First-principles data

With HSE06 (partly with r2SCAN force constants) + T-matrix and Boltzmann transport, we obtain for Co on Ga's site in wurtzite GaN (P63mc) (charge +2, no free-carrier scattering, averaged over directions) (remark: the same calculation in r2SCAN missed its lab check on dopants that give free carriers; the defect's scattering is probably a little low; the change in the bonds probably reaches beyond the atoms calculated; from a small supercell, whose images affect the defect strongly) a defect density threshold for 10% suppression of κph at T = 300 K of 1.4e+19 per cm³ and a defect density threshold for 50% suppression of κph at T = 300 K of 3.5e+20 per cm³.
Calculations on vanadium substituting for Al in corundum (aluminum oxide) (neutral charge state, spin moment 2 μB, orientationally averaged) with r2SCAN + T-matrix and Boltzmann transport (remark: this method missed its lab check; leaves out scattering by the defect's spin or reorientation) yield a defect density threshold for 10% suppression of κph at T = 300 K of 1.2e+20 per cm³.
Calculations on I_C in carbon (Fd-3m) (charge state +2, 1 unpaired electron, free-carrier scattering neglected) with r2SCAN + T-matrix and Boltzmann transport (remark: this method missed its lab check on dopants that give free carriers; leaves out scattering by the defect's spin or reorientation) yield a defect density threshold for 10% suppression of κph at T = 300 K of 7.2e+17 per cm³ and a defect density threshold for 50% suppression of κph at T = 300 K of 1e+19 per cm³.
With r2SCAN + T-matrix and Boltzmann transport, we obtain for Ga_Zn in zinc telluride (q = +1, no scattering by free electrons or holes) (remark: this method missed its lab check on dopants that give free carriers; the defect's scattering is probably a little low) a defect density threshold for 10% suppression of κph at T = 300 K of 2.1e+20 per cm³.